{"compound": "2H-WSe2", "space_group": "P6_3/mmc", "system": "external pressure of 0.5 GPa", "experimental value": "WSe2 (layer-type, P63/mmc) at ambient pressure: band gap = 1.2 eV", "method": "PBE+D3(BJ)", "calculated energy gap [eV]": 0.84}
{"compound": "ordered Ta0.5Nb0.5P", "space_group": "Imm2", "system": "biaxial ε∥ = +3%, (100) plane", "method": "DFT-PBEsol", "d_max from P to its first coordination shell [Å]": 2.562, "strain perpendicular to the (100) plane [%]": -2.410}